First-principles data

Calculations on aqueous [AsO2(OH)2]⁻ (tetrahedral, singlet) with ωB97M-V/SMD//B3LYP-D4 with no outer waters yield a smallest Wiberg bond order between As and an oxo ligand of 1.11, a maximum arsenic–oxo bond order (Wiberg) of 1.12 and an As–OH Wiberg bond index of 0.69.